Simulation summary

Compound  Symmetry  System  experimental value  Method  Remark  EA [eV]
ZnSnSe2  R3m  2D form, 2 layers  -  HSE06@PBE  doubtful  3.81
GaSe  -  2D form  -  HSE06+D3(BJ)  -  3.21
PtK2C2(11-20) surface  P-3m1  7.6 Å film  -  TPSS  -  2.11
layered hexagonal AlN(10-10) surface  -  8.6 Å film  AlN (P63mc): electron affinity 1.9 eV  PBE  -  3.01
Al2InBP4(11-20) surface  P3m1  9.4 Å film  -  LDA  -  4.25
rock-salt YN(001) surface  Fm-3m  7.4 Å film  -  PBE  -  2.80
ordered InTe0.5Se0.5  P3m1  2D form, 3 layers  -  rev-vdW-DF2  doubtful  5.09
Hf3S4Se2  -  2D form  -  PBE  -  5.04
GeSb2Se4  R3m  sheet, 1 layer  -  LDA  doubtful  4.93
SnPb4Se5(11-20) surface  R-3m  4.4 Å film  -  PBE  -  3.30
2H-InCuO2(11-20) surface  -  8.3 Å film  -  r2SCAN+D3(BJ)  -  4.07
Sb2SSeTe  -  2D form  -  HSE06  doubtful  4.79
ordered Mg0.5Zn0.5Se(11-20) surface  P3m1  6.1 Å film  -  PBE+D4  -  3.39
delta-PbRbI3(010) surface  -  9.5 Å film  -  PBEsol  -  3.06
rhombohedral Sb2Se3  -  2D form, 2 layers  Sb2Se3 (Pnma): electron affinity 4.15 eV  rev-vdW-DF2  -  5.13
AlGaNP(11-20) surface  P3m1  7.0 Å film  -  r2SCAN  -  3.89
In2AlSb3  I-4m2  (100) surface, 4.5 Å film  -  WC  -  3.63
InScZnO4  R3m  (11-20) surface, 6.8 Å film  -  PW91  -  3.43
ordered Na0.5K0.5Cl(11-20) surface  R-3m  8.5 Å film  -  LDA  -  2.11
Cd2SSe  R3m  (11-20) surface, 4.2 Å film  -  PBEsol  -  3.85
ordered ZnS0.5Te0.5(11-20) surface  R3m  8.1 Å film  -  PBEsol  -  3.62
AlGa2As3(100) surface  Imm2  4.0 Å film  -  PBE  -  3.65
CaF2  Pmc21  (010) surface, 16.7 Å film  -  vdW-DF-cx  -  2.30
In2AlAs3  Imm2  (010) surface, 18.9 Å film  -  LDA  -  4.50
Al2CO(11-20) surface  R3m  8.1 Å film  -  PBE  -  4.67
Mg2SnBr6  -  neutral Mg vacancy in a sheet, 27-atom cell  -  PBE  -  5.69
HfSnO4  I41/amd  (110) surface, 9.6 Å film  -  PBE0@PBE  -  4.54
Hg3Cd2SeTe4(100) surface  Imm2  9.1 Å film  -  LAK  -  4.03
In3P2Sb(11-20) surface  P3m1  4.4 Å film  -  LDA  -  3.94
SnSi3  P3m1  (11-20) surface, 8.0 Å film, hydrogen-capped  -  LAK  -  2.94
BiSbSeTe2  R3m  2D form, 3 layers  -  rSCAN  doubtful  4.48
TiGeO4(010) surface  Cmmm  6.4 Å film  -  LDA  -  6.55